First-principles data

DD-PBE0 on HSE06 geometries gives H_{i} in zinc-blende SiC (3C polytype, charge state 0, S = 1/2, approximately Cs symmetry) (remark: this charge is never the stable one; the cell is far too small for this state) a combined contribution of all carbon atoms to the net spin magnetisation of 0.22 electrons, a combined contribution of all hydrogen atoms to the net spin magnetisation of 0.02 electrons and a combined contribution of all silicon atoms to the net spin magnetisation of 0.76 electrons.